Computed values

Within PET-OMat-S (machine-learned potential), C3 Si2 Ti1 (P3m1) is found to have a lowest optical phonon at the zone centre (negative if imaginary) of 123.0 cm⁻¹.
Mg3ZnO4 (P-6m2) (+3% uniaxial strain along [11-20], other dimensions held) was studied in DFT (r2SCAN), where its energy relative to the unstrained cell equals 5.670 meV/atom and its uniaxial stress, positive in tension equals 5.601 GPa.
Li1 Na2 Nb1 S4 (P-42m) was studied in DFT (r2SCAN), where its lowest optical phonon at the zone centre (negative if imaginary) equals 42.49 cm⁻¹, its mean electronic relative permittivity equals 2.478, its long-wavelength refractive index (mean over directions) equals 1.574 and its birefringence (extraordinary less ordinary index) equals 0.087.
Co2 Fe1 Ni5 (P2/m) was studied in DFT (r2SCAN), where its density equals 9.024 g/cm³, its mean distance to the nearest neighbour equals 2.443 Å, its lattice constant a equals 4.935 Å, its lattice constant b equals 3.530 Å, its lattice constant c equals 5.448 Å and its β of the conventional cell equals 115.1 °.
SrCu3S3O (Pm) was studied in MACE-MPA-0 (machine-learned potential), where its shear modulus (Hill average) equals 14.55 GPa, its Young's modulus (Hill average) equals 39.86 GPa, its highest zone-centre vibration of the computed cell equals 367.8 cm⁻¹, its Poisson's ratio (Hill average) equals 0.370, its longitudinal speed of sound in a polycrystal equals 4.155 km/s and its transverse speed of sound in a polycrystal equals 1.888 km/s.
Ge4Si3C (P3m1) was studied in DFT (r2SCAN), where its density of states within about 0.2 eV of the Fermi level equals 0.057 states/eV per atom.
Cd3 Mg1 Se1 Te3 (R3m) was studied in vdW-DF-C09, where its computed band gap equals 0.83 eV.
Al2 As1 Ga1 In1 Sb3 (Amm2) was studied in DFT-PBEsol, where its computed band gap equals 0.00 eV.